DFT results

According to HSE06 on r2SCAN geometries, substitutional Si on the C site at the C core of a Lomer dislocation in cubic silicon carbide (SiC) (space group F$\bar{4}$3m) (Burgers vector 1/2⟨110⟩, line along ⟨110⟩, glide plane (001), core structure: 5/7 ring, one defect per 12.3 Å of line) (remark: the same calculation in r2SCAN missed its lab check in Si; the crystal between the cell's cores is strongly sheared) has a binding energy to the dislocation (positive if they attract, charge 0) of 2.17 eV and a binding energy to the dislocation (positive if they attract, charge +1) of 2.34 eV.

According to DFT-r2SCAN, O interstitial at the As-core Lomer dislocation in cubic gallium arsenide (GaAs) (space group F$\bar{4}$3m) (Burgers vector 1/2⟨110⟩, line along ⟨110⟩, glide plane (001), core structure: 5/7 ring, one defect per 16.0 Å of line) (remark: this method missed its lab check in Si; may be much too strong, as the cell's other dislocations add to the shear; the crystal between the cell's cores is strongly sheared) has a binding energy to the dislocation (positive if they attract, charge 0) of 1.40 eV.